Simulation summary

crystal & symmetry & system & method & remark & result & measured \\
\hline
Hg$_5$Pb$_3$S$_7$Se & P3m1 & - & DFT-r2SCAN & doubtful: the gap is so narrow that the bands may be inverted & orientationally averaged effective hole mass (harmonic average) 0.158 m₀ & - \\
Mg$_2$C & Fm-3m & -2.25% biaxial strain in the (001) plane & PBEsol+D3(BJ) & - & orientationally averaged effective hole mass (harmonic average) 0.703 m₀; strain energy 13.25 meV/atom; average in-plane stress (tensile positive) -7.539 GPa & - \\
LaSH & P-6m2 & at 9 GPa & DFT (LDA) & - & orientationally averaged effective hole mass (harmonic average) 0.374 m₀ & - \\
InLi$_2$BS$_4$ & Aem2 & - & DFT-r2SCAN & doubtful & orientationally averaged effective hole mass (harmonic average) 1.007 m₀ & - \\
In3Al2P3Sb2 & Imm2 & +0.5% uniaxial strain along [100] & DFT-PBEsol & - & orientationally averaged effective hole mass (harmonic average) 0.137 m₀; strain energy 0.169 meV/atom; uniaxial normal stress (compression negative) 0.412 GPa & - \\
ZnCdMgSe$_3$ & P6$_3$mc & at 6 GPa & DFT-r2SCAN & - & orientationally averaged effective hole mass (harmonic average) 0.512 m₀ & - \\
C$_{28}$H$_{22}$O$_2$S$_4$ & P2$_1$/c & at 1.5 GPa & r2SCAN+D3(BJ) & - & orientationally averaged effective hole mass (harmonic average) 1.319 m₀ & - \\
C$_{18}$H$_{12}$F$_4$ & P-1 & - & HSE06+D3(BJ) & doubtful & orientationally averaged effective hole mass (harmonic average) 0.699 m₀ & - \\
Mo$_4$SSe$_3$Te$_4$ & Cm & +3.6% shear strain between [010] and [100] & rev-vdW-DF2 & - & orientationally averaged effective hole mass (harmonic average) 1.845 m₀; strain energy 1.702 meV/atom; shear stress component 0.645 GPa & - \\
N-Nb$_2$O$_5$ & - & +3% biaxial strain in the (100) plane & DFT-PBEsol & - & orientationally averaged effective hole mass (harmonic average) 8.786 m₀; strain energy 19.64 meV/atom; average in-plane stress (tensile positive) 7.413 GPa & - \\
Pb$_2$Cd$_5$S$_6$Se & R3m & - & DFT-PBEsol & - & orientationally averaged effective hole mass (harmonic average) 1.252 m₀ & - \\
Kr & Fm-3m & - & DFT (LDA) & doubtful & orientationally averaged effective hole mass (harmonic average) 2.557 m₀ & - \\
HfPbO$_3$ & P4mm & - & optB86b-vdW & - & orientationally averaged effective hole mass (harmonic average) 0.577 m₀ & - \\
Pb4SSe2Te & C2/m & +1.5% biaxial strain in the (001) plane, other dimensions held & DFT-PBEsol & doubtful & orientationally averaged effective hole mass (harmonic average) 0.125 m₀ & - \\
NbBiSn$_2$O$_6$ & R3 & +4.5% uniaxial strain along [11-20], other dimensions held & r2SCAN+rVV10 & - & orientationally averaged effective hole mass (harmonic average) 0.658 m₀; strain energy 14.69 meV/atom; uniaxial normal stress (compression negative) 6.162 GPa & - \\
Ga$_2$In$_4$Se$_5$S & P3m1 & - & DFT (LDA) & - & orientationally averaged effective hole mass (harmonic average) 0.154 m₀ & - \\
Hg$_2$BeTe$_3$ & Cmc2$_1$ & - & DFT-PBEsol & - & orientationally averaged effective hole mass (harmonic average) 0.119 m₀; shear modulus (VRH average) 19.83 GPa; aggregate Young's modulus Y (VRH) 52.17 GPa; median optical transition energy 3.046 eV; Poisson's ratio (Voigt–Reuss–Hill average) 0.315 & - \\
WMo3Se3Te5 & P3m1 & - & r2SCAN+rVV10 & doubtful: the gap is so narrow that the bands may be inverted & orientationally averaged effective hole mass (harmonic average) 1.058 m₀ & - \\
HfO$_3$ & Cmcm & +0.5% biaxial strain in the (010) plane & rev-vdW-DF2 & doubtful & orientationally averaged effective hole mass (harmonic average) 3.280 m₀ & - \\
wurtzite CdS & P63mc & - & DFT-r2SCAN & - & orientationally averaged effective hole mass (harmonic average) 0.423 m₀ & hole mass = 0.8 m_e (300 K) \\
CdSiN$_2$ & I-42d & +2.4% biaxial strain in the (001) plane, other dimensions held & GLLB-SC & doubtful & orientationally averaged effective hole mass (harmonic average) 1.284 m₀ & - \\
KCsTeSe & P3m1 & +1.2% uniaxial strain along [11-20] & DFT-PBEsol & doubtful & orientationally averaged effective hole mass (harmonic average) 1.467 m₀ & - \\
Mg$_6$SeS$_2$Te$_3$ & P31m & -0.5% biaxial strain in the (0001) plane & TASK & doubtful & orientationally averaged effective hole mass (harmonic average) 0.576 m₀ & - \\
Ga$_2$Y$_2$Sc$_3$N$_7$ & R3m & -1.2% biaxial strain in the (0001) plane & DFT-r2SCAN & - & orientationally averaged effective hole mass (harmonic average) 0.669 m₀; strain energy 5.136 meV/atom; average in-plane stress (tensile positive) -5.707 GPa & - \\
AlInS$_2$Se & Cmc2$_1$ & +3% biaxial strain in the (010) plane, other dimensions held & r2SCAN+D3(BJ) & - & orientationally averaged effective hole mass (harmonic average) 0.905 m₀; strain energy 17.58 meV/atom; average in-plane stress (tensile positive) 3.837 GPa & - \\
BiK$_5$O$_5$ & C2/m & - & DFT-r2SCAN & doubtful & orientationally averaged effective hole mass (harmonic average) 7.570 m₀ & - \\
Na$_2$H$_4$InO$_4$Br & P4/nmm & on the lattice of Na2H4InO4Cl & DFT-PBEsol & doubtful: two programs disagree under PBEsol & orientationally averaged effective hole mass (harmonic average) 2.213 m₀ & - \\
InCs$_2$I$_5$ & P4/mmm & - & DFT-PBEsol & doubtful & orientationally averaged effective hole mass (harmonic average) 0.774 m₀ & - \\
TaSr$_2$NO$_3$ & Immm & at 8 GPa & DFT-r2SCAN & - & orientationally averaged effective hole mass (harmonic average) 0.352 m₀ & - \\
MgZnSe2 & P3m1 & +1.5% uniaxial strain along [0001] & DFT-r2SCAN & - & orientationally averaged effective hole mass (harmonic average) 0.455 m₀; strain energy 1.368 meV/atom; uniaxial normal stress (compression negative) 1.246 GPa & - \\
Ag$_2$SbGaTe$_4$ & C2 & - & DFT-HSE06 & doubtful & orientationally averaged effective hole mass (harmonic average) 0.510 m₀ & - \\
UCs$_2$O$_2$I$_4$ & C2/m & - & DFT-PBEsol & doubtful & orientationally averaged effective hole mass (harmonic average) 1.376 m₀; Poisson's ratio (Voigt–Reuss–Hill average) 0.340; polycrystalline longitudinal sound velocity 1.595 km/s & - \\